Mg4Pd3 (R-3), neutral Mg vacancy (next to 7 Mg and 7 Pd), 28-atom cell, Mg-rich; DFT (PBEsol) (remark: doubtful: a label or description may not fit the structure that was computed); defect formation enthalpy ΔHf: 0.18 eV
monoclinic Rb2PtTe2 (No. 12); DD-PBE0; calculated maximum bandgap in the neighbourhood of the Fermi energy: 1.933 eV; calculated energy gap between occupied and unoccupied states: 1.933 eV
(010)-oriented monoclinic YZr5N6 surface (No. 12), 14.6 Å thin film; MS-PBEl (remark: doubtful: it includes the strain energy of another functional's geometry); γ_surf: 2.75 J/m2
orthorhombic ordered In0.25Ga0.75Se (No. 44), As_Se (site 3 of 4), 1/16 substitution; HSE06+D3(BJ); calculated maximum bandgap in the neighbourhood of the Fermi energy: 1.064 eV; calculated energy gap between occupied and unoccupied states: 0.000 eV
tetragonal barium yttrium tantalate (Ba2YTaO6) (No. 87), (100) surface plane, 11.8 Å thin film; HSE06 hybrid DFT; nearest-neighbor distance averaged over all atoms: 2.115 Å; slab thickness between the outermost nuclei: 10.99 Å; shortest interatomic contact: 1.845 Å
rhombohedral Gd3YO6 (No. 148), N_O (site 2 of 2), 8.33% N substitution; DFT (PBEsol); lattice parameter along the a axis: 9.638 Å; c: 11.44 Å; average nearest-neighbor distance at the 4-coordinate dopant site: 2.374 Å; ΔV/V (per-atom volumes): 0.811 %
Pd3PtIn4 (Im-3m); r2SCAN meta-GGA; density ρ: 11.56 g/cm³; nearest-neighbor distance averaged over all atoms: 2.832 Å; lattice parameter along the a axis: 6.541 Å; mean Pd–neighbor distance (8 nearest neighbors): 2.832 Å; mean Pt–neighbor distance (8 nearest neighbors): 2.832 Å
TaWMoP3 (R3), neutral W vacancy, 24-atom cell; SG4; near-Fermi-level density of states (DOS, window half-width ≈ 0.4 eV): 0.357 states/eV per atom
cubic Nb6RuIn (No. 200), Cu_Ru, 1/4 substitution; DFT (PBEsol); near-Fermi-level density of states (DOS, window half-width ≈ 0.4 eV): 0.893 states/eV per atom
monoclinic ordered Cd0.4Zn0.6S (No. 5); PBEsol+D3(BJ); calculated electronic band gap: 1.45 eV
monoclinic Nb5Sn (No. 12); DFT-LDA; near-Fermi-level density of states (DOS, window half-width ≈ 0.4 eV): 0.877 states/eV per atom
(110)-oriented cubic ordered Ta0.5Nb0.5W surface (No. 225), 9.1 Å thin film; r2SCAN meta-GGA; γ_surf: 2.97 J/m2
ScZrRuGa (P4mm), (110) surface, 6.9 Å film; HSE06 hybrid DFT; calculated electronic band gap: 0.00 eV
TaW2N3 (P3m1), neutral W vacancy (site 3 of 4), 48-atom cell; r2SCAN meta-GGA; near-Fermi-level density of states (DOS, window half-width ≈ 0.4 eV): 0.470 states/eV per atom
tetragonal ordered Mg3In0.75Ga0.25 (No. 123), Al_Mg (site 4 of 5), 1/48 substitution; MACE-MPA-0 (machine-learned potential); substitutional energy: 0.26 eV
cubic BaPdSn (No. 198), Sn_i[0], simulation box of 24 atoms; DFT (PBEsol); near-Fermi-level density of states (DOS, window half-width ≈ 0.4 eV): 0.454 states/eV per atom